Compound, Symmetry, System, Method, Remark, Magnetic moment [Bohr magnetons per atom]
orthorhombic CrGe2S3, Immm, -, SCAN, -, 0.7
VHf2Se6, -, two-dimensional crystal, DFT (LDA), -, 0.1
Co (cobalt), -, "(110)-oriented film, ~8 Å thick", DFT-PBE, -, 1.7
monoclinic Sn2VS6, C2/m, "two-dimensional crystal, 1-layer-thick film", DFT (LDA), -, 0.1
L21 FeRu2Si, -, "(110) slab, 8.3-Å-thick slab", DFT-r2SCAN, -, 1.0
corundum vanadium(III) oxide, -, "(0001) slab, 9.5-Å-thick slab", PBE+D2, -, 0.6
CdI2-type vanadium ditelluride, -, "two-dimensional crystal, 1-layer-thick film", r2SCAN+rVV10, -, 0.5
tetragonal AlCoFe2, P4/mmm, "(110) slab, 5.8-Å-thick slab", DFT-PBEsol, -, 1.5
tetragonal Fe2VTi, P4/mmm, "(110) slab, 6.1-Å-thick slab", DFT-PBEsol, -, 0.0
cubic InMn3C, Pm-3m, -, DFT (LDA), -, 0.8
L10 NiFe, P4/mmm, "(101) surface, 16.5 Å film", DFT-PBE, -, 1.7
tetragonal ErCsSe4, P4/nbm, "(100) slab, 6.1-Å-thick slab", DFT-PBEsol, not the ground state, 0.5